Calculated properties

AuSbTe2 (P3m1, No. 156) was studied in PBEsol, where its volume equals 34 Å³ per atom.
Ba3N4O9Si6 (P3, No. 143) ((0001) biaxial strain, ε = -1.5%) was studied in PBEsol, where its unit-cell edge length a equals 7.166 angstrom, its unit cell dimension c equals 6.862 angstrom, its calculated density equals 4.247 g/cm^3, its mean nearest-neighbour distance equals 1.788 angstrom, its min. Ba–1NN distance equals 2.639 angstrom and its maximum distance from Ba to its first-shell neighbors equals 3.171 angstrom.
ScSbGe2Te2 (P4mm) (+0.5% biaxial strain in the (001) plane) was studied in PBE (remark: doubtful), where its near-Fermi-level density of states (DOS, window half-width ≈ 0.2 eV) equals 0.489 states/eV per atom.
Within r2SCAN, cubic Heusler GeMn3 (Fm-3m, No. 225) is found to have a calculated energy gap of 0.0 eV. In experiments on GeMn3 (phase not stated), the band gap is 0 eV (a metal, no gap).